| Formula | Symmetry | System | Method | Result | experiment |
|---|---|---|---|---|---|
| HfRuIrAl | #216 | [111] axis strained by +2%, remaining dimensions unchanged | PBEsol | energy relative to the unstrained structure 6.650 meV per atom; σ (uniaxial, tension positive) 7.180 GPa | - |
| CrZnAl2 | #119 | keeping the WZnAl2 lattice | HSE06 | density of electronic states g(E) within roughly 0.2 eV on either side of the Fermi level 0.299 states/eV per atom; electron spin polarization in an energy window around E_F -28.42 %; maximum atom-resolved spin moment 3.275 Bohr magnetons | - |
| Pt5Ge | #2 | - | vdW-DF3-opt2 | density of electronic states g(E) within roughly 0.4 eV on either side of the Fermi level 0.882 states/eV per atom | - |
| Hg3Se2Te | #44 | - | optB88-vdW | calculated electronic band gap 0.00 eV | - |
| ordered In0.75Al0.25P0.75Sb0.25 | #160 | - | BEEF-vdW | average volume per atom 27.6 Å³/atom | - |
| Ba3Sr3SSe3Te2 | #8 | - | r2SCAN | calculated density 4.682 g/cc; mean NN distance 3.215 angstrom; unit-cell parameter a 20.27 angstrom; unit-cell edge length b 4.636 angstrom; unit-cell edge length c 9.298 angstrom; angle between the a and c axes of the conventional cell 103.3 ° | - |
| Al2S3 | #148 | - | HSE06 | calculated lowest direct band-gap energy E_dir 3.390 eV | Al2S3 (α, P61): band gap = 4.1 eV (300 K) |
| SrMnSn | #129 | keeping the BaMnSn lattice | PBEsol+DMFT | maximum PM-phase persistent d-shell moment 4.737 Bohr magnetons; highest instantaneous on-site magnetic moment of the d electrons 4.768 Bohr magnetons | - |
| ordered Mg0.125Zn0.875O | #156 | +1.5% (0001) biaxial strain | MACE-MPA-0 (machine-learned potential) | average volume per atom 12.6 Å³/atom | - |
| Sr2MnPbTe4 | #10 | - | PBEsol | calculated electronic band gap 0.78 eV | - |
| SrPb5Se6 | #12 | - | optPBE-vdW | electron effective mass 0.20 m_e | - |
| Sc2CF2 | #166 | - | PET-MAD-S 1.6+D3(BJ) (machine-learned potential) | B_0 67 GPa | - |